Computed values

When Si at the Σ5 (210)[001] symmetric tilt grain boundary in fcc Rh (1.24 solute atoms per nm²) is calculated with PBEsol (remark: the same calculation in r2SCAN missed its lab check), the impurity segregation energy at its preferred segregation site, relative to its preferred site in bulk rhodium (negative if bound) is -0.95 eV.